Computed values

At the MACE-MPA-0+D3(BJ) (machine-learned potential) level, Al4TeSe2S (P3) shows a volume per atom of 25.2 Å^3/atom.
According to DFT (PBEsol), LaAs (lanthanum monoarsenide) (F-43m) has a bulk modulus B0 of 45 GPa. In experiments on LaAs (Fm-3m), the bulk modulus is 92 GPa.
According to r2SCAN meta-GGA, rutile titanium(IV) oxide (P42/mnm) (under biaxial strain of +1.5% in the (001) plane) has a lowest q = 0 optical phonon frequency ν_opt (minus sign if imaginary) of -59.36 cm⁻¹.
At the PBE+U level, lithium silver chromium oxide (Li5Ag3CrO6) (P63cm) shows a maximum local spin moment of 1.990 Bohr magnetons.
At the DFT (PBEsol) level, Li2Cd2NP (R3m) shows a formation energy per atom of -0.18 eV/atom.
At the DFT (PBEsol) level, NaLiGa2Te4 (P-42c) shows a computed electronic band gap of 0.87 eV.
At the MEAM (force field) level, intermetallic TiNiAl2 (I4/mmm) ([001] axis strained uniaxially by +3%) (remark: doubtful: it relaxed to a cell whose proportions differ from the given one's by over 8%; without LO-TO splitting) shows an ω_max(Γ) of 389 cm⁻¹.
According to LAK, TiSiO4 (titanium orthosilicate) (Cmmm) has a conduction-band effective mass of 0.95 m_e.